Calculated properties

PET-MAD-S 1.6 (machine-learned potential) predicts that hexagonal tantalum heminitride (P-31m, No. 162) has an atomic volume of 13.3 Å³ per atom.
DFT-PBE gives Li2Ag2Sn2SbAs3 (Fmm2, No. 42) a heat of formation of -0.19 eV per atom.
DFT-PBEsol predicts that the neutral Si_Sn defect in SnSi3CGe3 (Pmm2, No. 25) (32 atoms per supercell, pure elements as reference) has an E_f of -0.38 eV.
DFT (LDA) gives a sheet of WMoSe2Te2 (Cm) (1 layer) an ionization potential (IP) of 5.16 eV.